BEEF-vdW on rev-vdW-DF2 geometries predicts that an ordered monolayer of the thiol C18H38S (R-SH → RS* + ½ H2, R = octadecyl) on bare Cu(111) (5.21 molecules per nm², 2 per cell) (remark: this kind of calculation missed its lab check; without the metal adatoms that real thiolates bind; such changes were mostly too negative) has a WF shift vs. uncoated substrate of -1.28 eV.